First-principles data

* NiCoB₂ (space group P4/mmm): DFT (LDA) density of electronic states g(E) within roughly 0.2 eV on either side of the Fermi level 0.615 states/eV per atom, average vF 3.122 10⁵ m/s, spin polarisation in the vicinity of the Fermi level 8.65 %, largest local spin magnetic moment μ_spin 0.398 Bohr magnetons